MgVO3 (Cmcm), (101) surface, ending in MgVO3 over MgVO3 / r2SCAN+U / theoretical surface band gap 1.91 eV